First-principles data

## L12 NiFe$_3$ (1 1 1), film thickness 8.3 Å
MEAM (force field) results
surface energy: 2.00 J/m2

## PbCdSeTe (11$\bar{2}$0) (P3m1), film thickness 9.2 Å
DFT-PBEsol results
surface energy: 0.18 J/m2

## nickel monosilicide (0 0 1) (Pmmn), film thickness 4.7 Å
RPBE results
surface energy: 1.63 J/m2

## orthorhombic lutetium chromite (1 0 0), film thickness 8.2 Å
DFT-PBEsol results
remark: not the ground state
surface energy: 1.69 J/m2

## Na$_6$SbBi (11$\bar{2}$0) (P$\bar{6}$m2), film thickness 5.4 Å
PET-MAD-S 1.6+D3(BJ) (machine-learned potential) results
surface energy: 0.42 J/m2

## Sn$_4$Pd (1 1 0) (Ccce), film thickness 8.4 Å
DFT-PBEsol results
surface energy: 0.66 J/m2

## Cs2SnI6 (Fm-3m), (111) surface, 13.3 Å film
DFT-PBEsol results
surface energy: 0.06 J/m2

## platinum dibismuthide (1 0 0) (I4/mmm), film thickness 8.5 Å
MACE-MPA-0 (machine-learned potential) results
surface energy: 0.47 J/m2

## InAlPAs (R3m), (11-20) surface, 4.1 Å film
DFT-PBEsol results
surface energy: 0.61 J/m2

## LiBSe2 (P3m1), (11-20) surface, 5.3 Å film
PBE+D3(BJ) results
remark: doubtful: it includes the strain energy of another functional's geometry
surface energy: 0.09 J/m2

## TiTaNbC3 (P3m1), (11-20) surface, 9.3 Å film
DFT-PBE results
remark: doubtful: it includes the strain energy of another functional's geometry
surface energy: 3.33 J/m2

## BiBaLi (11$\bar{2}$0) (P$\bar{6}$m2), film thickness 7.3 Å
SevenNet-0 (machine-learned potential) results
surface energy: 0.49 J/m2

## C54 titanium disilicide (0 0 1) (Fddd), film thickness 6.3 Å
DFT-PBE results
remark: doubtful: it includes the strain energy of another functional's geometry
surface energy: 1.89 J/m2

## vacancy-ordered double perovskite WRb$_2$Cl$_6$ (1 1 1), film thickness 22.7 Å
DFT-PBE results
remark: doubtful: it includes the strain energy of another functional's geometry
surface energy: 0.05 J/m2

## SrGe2 (P-3m1), (11-20) surface, 10.5 Å film
PET-OMat-S (machine-learned potential) results
surface energy: 0.64 J/m2

## galena (lead monosulfide), (0 0 1) face, film thickness 18.0 Å
DFT-r2SCAN results
remark: doubtful: it includes the strain energy of another functional's geometry
surface energy: 0.22 J/m2

## TiTaO4 (I41md), (110) surface, 4.7 Å film
MACE-MPA-0 (machine-learned potential) results
surface energy: 0.80 J/m2

## AlCo (P-6m2), (11-20) surface, 6.8 Å film
DFT-PBE results
remark: doubtful: it includes the strain energy of another functional's geometry
surface energy: 2.22 J/m2

## PbAl$_2$CaSi (11$\bar{2}$0) (P3m1), film thickness 8.7 Å
PET-OMat-S (machine-learned potential) results
surface energy: 0.54 J/m2

## Zn$_3$SO$_2$ (1 1 0) (Cmc2$_1$), film thickness 5.1 Å
DFT-PBEsol results
surface energy: 0.67 J/m2

## vacancy-ordered double perovskite rubidium hexabromostannate(IV) (Fm$\bar{3}$m), (1 1 1) face, film thickness 12.3 Å
PET-OMat-S (machine-learned potential) results
surface energy: 0.03 J/m2

## ordered Hf$_{0.5}$Ti$_{0.5}$O$_2$ (0 0 1) (P2/c), film thickness 7.6 Å
MACE-MPA-0 (machine-learned potential) results
surface energy: 1.06 J/m2

## yttrium nickel borocarbide (1 0 0) (I4/mmm), film thickness 5.3 Å
DFT-PBE results
surface energy: 2.14 J/m2

## CsCNS (1 0 0) (Pnma), film thickness 4.1 Å
DFT-r2SCAN results
surface energy: 0.12 J/m2